crystal, symmetry, system, method, remark, result, expt.
RuIrCo4, Amm2, "(010) surface, 7.8 Å film", DFT (PBEsol), -, surface energy 3.1 J/m², -
Al2O3, "Pbcn, no. 60", "Ir substituting for Al, 1 of 16 replaced", DFT (r2SCAN), -, computed widest gap near the Fermi level 3.595 eV; computed gap between filled and empty levels 3.595 eV, undoped Al2O3 (phase not stated): band gap 8.8 eV
ScAl2N3, "Cm, no. 8", "neutral N vacancy (site 1 of 6), supercell of 36 atoms", DFT-LDA, -, net spin moment of the cell 0.999 μB; largest spin moment on one atom 0.156 μB, -
Co3Cu5, "R-3m, no. 166", "Pd substituting for Cu (next to 6 Co and 6 Cu), 5% Pd substitution", DFT (PBEsol), -, lattice constant a 2.486 Å; lattice constant c 49.83 Å; mean distance from the doped site to its 12 nearest neighbours 2.524 Å; change in volume per atom 1.170 %, -
Ti3Ag4, I4/mmm, -, AM05, -, density of states within about 0.4 eV of the Fermi level 0.698 states/eV per atom; spin polarisation near the Fermi level 7.31 %; largest spin moment on one atom 0.544 μB, -
2H-AgAlO2(10-10), -, 5.0 Å thick film, hybrid DFT (HSE06), -, computed smallest direct gap 4.055 eV, -
WReS4, "Pmmn, no. 59", "two-dimensional structure, 2 monolayers", hybrid DFT (HSE06), -, density of states within about 0.2 eV of the Fermi level 0.341 states/eV per atom, -
MgV2O4, "R3m, no. 160", "neutral Mg vacancy (6-fold site), 28-atom cell, chemical potentials of the pure elements", hybrid DFT (HSE06), doubtful: it includes the strain energy of another functional's geometry, formation energy 4.8 eV, -